Q: What does HSE06 hybrid DFT give for BaNiSn₂ [R3̄m]?
A: The average DOS within approximately ±0.2 eV of the Fermi level is 0.345 states/eV per atom and the average electron speed at the Fermi level is 7.023 10⁵ m/s.

Q: What does DFT-LDA give for Zn substituting for Rh in Ti2Rh [I4/mmm] (1 in 9)?
A: The average DOS within approximately ±0.4 eV of the Fermi level is 0.629 states/eV per atom.

Task: estimate the r2SCAN meta-GGA result for MoTa₃W₂ [P3m1].
Answer: average DOS within approximately ±0.2 eV of the Fermi level 0.823 states/eV per atom

Q: What does r2SCAN meta-GGA give for La₂Pd₃Zn₆ [P31m]?
A: The a is 7.694 Å and the unit-cell edge length c is 4.097 Å.

Task: estimate the HSE06 hybrid DFT result for a (101̄0)-oriented GaO₃Si surface [P3̄1m] (thickness t = 8.1 Å).
Answer: EA 3.6 eV

Task: estimate the DFT-LDA result for a (0 1 0)-oriented GaO₂Tl surface [Ima2] (thickness t = 12.0 Å).
Answer: EA 3.0 eV

Task: estimate the SevenNet-l3i5 (machine-learned potential) result for the point defect Va(Sc)× (next to 4 Co, 6 Sc and 4 Zn) in CoSc₃Zn₂ [P4/mmm] (24-atom cell, μi = μi(pure element)).
Answer: energy of formation 2.2 eV

Task: estimate the GFN1-xTB (tight binding) result for TaMo3Se8 [Pmm2].
Answer: average DOS within approximately ±0.4 eV of the Fermi level 0.390 states/eV per atom, arithmetic mean of the Voigt and Reuss shear moduli 23.36 GPa, isotropic Young's modulus in the Voigt–Reuss–Hill (VRH) scheme 60.38 GPa, highest Gamma-point phonon wavenumber of the calculated cell 289.0 1/cm and ν_VRH 0.292